{"formula": "adlayer of CHC on the Si-terminated (101̄2) surface of NbSi₂", "case": "1.53 nm² cell", "xc": "r2SCAN+rVV10//rev-vdW-DF2", "remark": "not checked against measurements; the surface itself rearranges; at best metastable in rev-vdW-DF2", "mean formation energy per adsorbate (12.4 per nm², against CH4(g) and H2(g)) [eV]": 3.79}
{"formula": "amorphous SiO₂ with a surface OH density of 4.1 nm⁻²", "case": "O atom (in a molecule with no bond to the surface; bonded to C; one of 2 alike) of intact adsorbed CoCp(CO)2, coverage 0.69 per nm²", "xc": "PBEsol ΔSCF on r2SCAN+rVV10 geometries", "remark": "its lab check passed, but had no case like this; one small patch, and a learned potential made the glass; the surface is metastable, as it has a lower form", "core-level O 1s binding energy (from the vacuum level of the adsorbate-free surface, calibrated to one measured line) [eV]": 538.76, "core-level O 1s binding-energy shift (relative to the substrate's own line) [eV]": 0.60}
{"formula": "appearance of Br⁺ from gaseous GeBrI under electron impact (co-products: GeI + 2 e⁻)", "xc": "B2GP-PLYP-D3(BJ)//ωB97X-D3(BJ)", "remark": "not checked against measurements", "thermochemical threshold energy at 0 K [eV]": 15.03}
{"formula": "hydroxylated α-Al₂O₃(0001) slab carrying 15.3 bridging OH groups per square nanometer of surface", "case": "O atom (in C10H14IrO4; bonded to C and Ir; O-C 1.29 Å, O-Ir 2.05 Å) of the adsorbed product of the step O-H* + Ir(acac)3 → O-Ir(acac)2* + Hacac, coverage 0.73 per nm²", "xc": "r2SCAN+rVV10", "remark": "the product may have lower forms", "height above the adsorbate-free surface's top heavy atom [Å]": 2.5}
{"formula": "otherwise hydrogen-terminated Ge(001) 2x1 surface", "case": "reaction H2Se(g) → SeH* + H* (dissociative adsorption) at the two atoms of one dimer (bare Ge and bare Ge), 2.56 nm² cell", "xc": "transition-state theory on RPBE//r2SCAN+rVV10", "remark": "r2SCAN+rVV10 missed its lab check on barriers", "log10 of the rate of crossing the barrier in s⁻¹ (from the gas at 1 Torr, per free site, 500 °C)": 2.3, "log10 of the rate constant of crossing the barrier in s⁻¹ (from the adsorbed state, 300 °C)": 10.9, "log10 of the rate constant of crossing the barrier in s⁻¹ (from the adsorbed state, 400 °C)": 11.0, "log10 of the rate constant of crossing the barrier in s⁻¹ (from the adsorbed state, 500 °C)": 11.1}
{"formula": "hydroxylated monoclinic ZrO2(-111), with 4.5 bridging OH per nm²", "case": "reaction C6H6N* + H* → aniline at a full inhibitor layer of aniline (bound by aniline + OH* → C6H6N* + H2O; 2.3 per nm²), 1.33 nm² cell", "xc": "transition-state theory on ωB97M-V//r2SCAN+rVV10", "remark": "r2SCAN+rVV10 missed its lab check on layers' densities and losses", "Arrhenius activation energy of the forward reaction (250 °C) [eV]": 0.33, "log10 of the rate constant of the forward reaction in s⁻¹ (250 °C)": 9.5, "log10 of the reverse rate constant in s⁻¹ (250 °C)": 9.2, "Arrhenius activation energy of desorption of the gaseous product (250 °C) [eV]": 1.75, "log10 of the rate constant of desorption of the gaseous product in s⁻¹ (250 °C)": 1.2}
{"formula": "the aqueous cleavage of the Si-O bond of Si(OSiH3)3-OH (a cluster model of SiO2) by two HF", "case": "3 further explicit waters, etchant at 1 mol/L, its parts already together, associative path", "xc": "ωB97M-V/SMD//B3LYP-D4", "remark": "this method missed its lab check", "Gibbs energy of the product complex relative to the separated reactants (25 °C) [kJ/mol]": 9.0}
{"formula": "CH₃CH₂OH + Cl → CH₃CH₂O + HCl reaction with all species adsorbed on Cu(111)", "xc": "RPBE//rev-vdW-DF2", "remark": "not checked against measurements", "reaction energy (each species adsorbed separately) [eV]": 0.95}
{"formula": "transition state of the gas-phase protolysis Ir(MeCp)(chd) + HCOOH → Ir(HCOO)(chd) + MeCpH", "case": "singlet path; MeCpH: 1-methylcyclopentadiene, chd: 1,3-cyclohexadiene", "xc": "ωB97X-D3(BJ)", "Ir-C distance (breaking bond) [Å]": 2.22, "Ir-C Mayer bond order (breaking bond)": 0.98, "H-O distance (breaking bond) [Å]": 1.24, "H-O Mayer bond order (breaking bond)": 0.44, "Ir-O distance (forming bond) [Å]": 2.15, "Ir-O Mayer bond order (forming bond)": 0.38}
{"formula": "the reaction Rh(Me-amd)(CO)2(g) + 2 (CH3)2NNH2(g) → Rh(s) + 2 CH3NCH2(g) + 4 HCN(g) + 2 CO(g) + 11/2 H2(g)", "case": "Me-amd: N,N'-dimethylacetamidinate", "xc": "r2SCAN+rVV10//rev-vdW-DF2", "remark": "this method missed its lab check, putting depositions too far uphill", "electronic reaction energy [eV]": 9.58, "reaction free energy with each gas at 1 bar (200 °C) [eV]": 0.86, "reaction free energy with each gas at 1 bar (300 °C) [eV]": -0.60, "reaction free energy with each gas at 1 bar (400 °C) [eV]": -2.08}
{"formula": "gas-phase reaction MgCl(OMe) → MgCl + OMe", "xc": "a collision-limit estimate on PBE0-D3(BJ)", "remark": "not checked against measurements", "log10 of an upper bound on the high-pressure rate constant in s⁻¹ (200 °C)": -21.9, "log10 of an upper bound on the high-pressure rate constant in s⁻¹ (300 °C)": -14.9, "log10 of an upper bound on the high-pressure rate constant in s⁻¹ (400 °C)": -10.0}
{"formula": "Si₂Cl₆/Si(100)-(2×1)-H (one H bonded to each dimer atom)", "case": "coverage 0.85 per nm², intact", "xc": "r2SCAN+rVV10", "shortest nonbonded distance from adsorbate Si to surface H [Å]": 2.76, "largest change in Si-Si bond length on adsorption [Å]": 0.033, "largest change in Si-Cl bond length on adsorption [Å]": 0.005}